PET-OMat-S (machine-learned potential) predicts that HfTa3C4 in C2/m has a volume of 11.5 Å³/atom.
PET-OMat-S+D3(BJ) (machine-learned potential) gives GeInO7SiY in P1 a volume of 13.1 Å³/atom.